Computed values

| Compound | Space group | Method | Result |
|---|---|---|---|
| GdRhP | No. 109 | r²SCAN | mean binding energy of hydrogen in the interstices 0.32 eV/atom; volume expansion upon H insertion 3.3 %; hydrogen uptake in atoms per formula unit 1; energy of the H-filled structure relative to competing phases -15 meV per atom; average binding energy per inserted H atom 0.32 eV |
| Li3CuO2 | No. 136 | HSE06 | computed minimum direct energy gap 4.50 eV |
| K2TlAg3S3 | No. 63 | HSE06 | computed minimum direct energy gap 2.44 eV |
| Na2Rh3Se6 | No. 12 | r²SCAN | formation enthalpy -0.71 eV/atom |